Calculated properties

With r²SCAN+U, we obtain for MgNi3O4 in Pm-3m a net moment of 0.00 μB per atom.
Calculations on Cu2Te4TiZn in P3_1 with DFT-r2SCAN yield a net moment of 0.00 μB per atom.
Calculations on NaCl-type TlBr with DFT-r2SCAN yield a net moment of 0.00 μB per atom.
Calculations on Y2WO6 in Pbcn with DFT-HSE06 yield a net moment of 0.00 μB per atom.
With DFT-r2SCAN, we obtain for lithium palladium silicide (Li<sub>2</sub>PdSi) in P6<sub>3</sub>/mmc a net moment of 0.00 μB per atom.
With r²SCANh, we obtain for BaZnOS in Cmcm a net moment of 0.00 μB per atom.
With r²SCAN+U, we obtain for thallium vanadium oxide (Tl<sub>2</sub>VO<sub>3</sub>) in Pm (remark: the magnetic order is undecided) a net moment of 0.17 μB per atom.
With DFT-PBEsol, we obtain for Y3SnB in Pm-3m a net moment of 0.00 μB per atom.
With optB86b-vdW, we obtain for Pd3Se4 in Fd-3m a net moment of 0.00 μB per atom.
Calculations on aluminum titanium oxide (Al<sub>2</sub>TiO<sub>5</sub>) in P-1 with DFT-HSE06 yield a net moment of 0.00 μB per atom.
With DFT-HSE06, we obtain for mercury sulfide (HgS) in P3<sub>1</sub>21 a net moment of 0.00 μB per atom.
With r²SCAN+rVV10, we obtain for CsGeSe2 in C2/m a net moment of 0.00 μB per atom.
Calculations on RhBi2 in P-1 with optB86b-vdW yield a net moment of 0.00 μB per atom.
Calculations on Ti4Be5Si3 in Pm with DFT-r2SCAN yield a net moment of 0.00 μB per atom.
Calculations on BaNb6S8 in P-6 with DFT-PBEsol yield a net moment of 0.00 μB per atom.
With DFT-r2SCAN, we obtain for CoAl5Te3O18 in P321 a net moment of 0.00 μB per atom.
Calculations on P2S3 in P2/c with r²SCAN+rVV10 yield a net moment of 0.00 μB per atom.
Calculations on bismuth titanium oxide (Bi<sub>2</sub>Ti<sub>2</sub>O<sub>7</sub>) in P2<sub>1</sub>2<sub>1</sub>2<sub>1</sub> with r²SCANh yield a net moment of 0.00 μB per atom.
With r²SCAN+rVV10, we obtain for NiAs-type PtBi a net moment of 0.00 μB per atom.
Calculations on zinc indium nitride (ZnInN<sub>2</sub>) in I-42d with r²SCAN+rVV10 yield a net moment of 0.00 μB per atom.
With r²SCAN+rVV10, we obtain for Zn3InNS3 in R3m a net moment of 0.00 μB per atom.
With DFT-r2SCAN, we obtain for Mo3AlGe3Si2 in P1 a net moment of 0.00 μB per atom.
With DFT-r2SCAN, we obtain for AuInSiTe<sub>4</sub> in P222 a net moment of 0.00 μB per atom.
With DFT-r2SCAN, we obtain for iron gallium germanide (Fe<sub>2</sub>Ga<sub>5</sub>Ge) in P-1 a net moment of 0.00 μB per atom.